DFT results

- FeV(PO₄)₂ (space group P1): r²SCAN+U ⟨q_Bader⟩(Fe) 2.04 e, ⟨q_Bader⟩(V) 2.07 e, ⟨q_Bader⟩(P) 3.90 e, ⟨q_Bader⟩(O) -1.49 e